compound & symmetry & system & functional & remark & surface energy [J/m2] \\
\hline
orthorhombic Fe₂CoNi(110) & Pmmm, No. 47 & 4.0 Å thick film & EAM (force field) & - & 1.65 \\
scheelite-type RbO₄I(001) & - & 12.9 Å thick film & HSEsol & doubtful: it includes the strain energy of another functional's geometry & 0.15 \\
BaPdP & I41md & (100) surface, 10.9 Å film & HSE06 hybrid DFT & doubtful: it includes the strain energy of another functional's geometry & 0.81 \\
cubic TiPdZnAl(110) & F4̄3m, No. 216 & 4.4 Å thick film & optB86b-vdW & doubtful: it includes the strain energy of another functional's geometry & 1.63 \\
monoclinic Y₅Ir₂(001) & C2/c, No. 15 & 10.6 Å thick film & HSE06 hybrid DFT & doubtful: it includes the strain energy of another functional's geometry & 1.21 \\
orthorhombic Cd₂OSe(100) & Cmc2₁, No. 36 & 3.7 Å thick film & HSE06 hybrid DFT & doubtful: it includes the strain energy of another functional's geometry & 0.25 \\
orthorhombic In₂GaAs₃(100) & Cmc2₁, No. 36 & 4.1 Å thick film & DFT (PBEsol) & - & 0.45 \\
trigonal Y₂SSeH₂(112̄0) & P3̄m1, No. 164 & 7.5 Å thick film & r2SCAN meta-GGA & - & 1.06 \\